compound & space group & theory & remark & highest Γ-point phonon frequency [1/cm] \\
\hline
hexagonal Pt5In & P-62m & PET-OMat-S (machine-learned potential) & without LO-TO splitting & 173 \\